* Co(0001) (bare) against a-Si3N4 terminated by NH2 at 4.3 per nm² and NH at 4.3 per nm², initial uptake of tris(acetylacetonato)ruthenium with no inhibitor, precursor pressure of 10 Pa: transition-state theory on r²SCAN+rVV10 (no better than guessing on published processes) (remark: this method missed its lab check on sticking probabilities; first steps on ideal surfaces, not a film's selectivity; one patch of a glass that a learned potential made; the slab has a lower form; this approach missed its lab check on selectivity; uptake on Co(0001) may be too high) log10 of the uptake rate on Co(0001) over that on Si3N4 (150 °C) 14.2, log10 of the uptake rate on Co(0001) over that on Si3N4 (250 °C) 13.0, log10 of the uptake rate on Co(0001) over that on Si3N4 (350 °C) 12.1